Computed values

- AlTiY2O6 (P4/mmm): r²SCAN energy of formation -3.4 eV per atom
- ZnSiN2 (R3m): GGA-PBEsol (remark: doubtful) energy of formation -0.6 eV per atom
- AlKRb2F6 (Fm-3m): GGA-PBEsol energy of formation -3.2 eV per atom
- ZrTa2C3 (I4/mmm): rSCAN (remark: doubtful: it includes the strain energy of another functional's geometry) energy of formation -0.9 eV per atom